Q: What does DFT (PBEsol) give for HfO2 (hafnium dioxide) [#29] (-3% biaxial strain in the (001) plane)?
A: The elastic strain energy is 31.17 meV/atom and the average in-plane normal stress (+ tensile, − compressive) is -15.66 GPa.

Q: What does PET-OMat-S (machine-learned potential) give for B3N2P [#119] (+4.5% uniaxial strain along [100], other dimensions held)?
A: The elastic strain energy is 23.69 meV/atom and the stress along the uniaxial loading direction (positive for tension) is 20.79 GPa.

Task: estimate the DFT (r2SCAN) result for ordered MgSe0.2Te0.8 [#119] (-3% biaxial strain in the (001) plane, other dimensions held).
Answer: elastic strain energy 16.45 meV/atom and average in-plane normal stress (+ tensile, − compressive) -2.905 GPa

Q: What does rSCAN give for CsRb2At3 [P-3m1] (+1% biaxial strain in the (0001) plane)?
A: The elastic strain energy is 0.353 meV/atom and the average in-plane normal stress (+ tensile, − compressive) is 0.103 GPa.

Q: What does PET-OMat-S (machine-learned potential) give for B4P3Sb [#38] (+1.5% uniaxial strain along [100])?
A: The elastic strain energy is 2.416 meV/atom and the stress along the uniaxial loading direction (positive for tension) is 3.800 GPa.

Task: estimate the DFT (PBEsol) result for cubic gallium(III) antimonide (+2% biaxial strain in the (001) plane).
Answer: elastic strain energy 5.451 meV/atom and average in-plane normal stress (+ tensile, − compressive) 1.535 GPa

Q: What does PET-MAD-S 1.6 (machine-learned potential) give for BaSr3Co2Pd2N2 [#69] (+0.5% biaxial strain in the (010) plane)?
A: The elastic strain energy is 0.698 meV/atom and the average in-plane normal stress (+ tensile, − compressive) is 1.067 GPa.

Task: estimate the GFN1-xTB (tight binding) result for hexagonal-diamond germanium [#194] (-3% uniaxial strain along [1-100]).
Answer: elastic strain energy 6.433 meV/atom and stress along the uniaxial loading direction (positive for tension) -2.742 GPa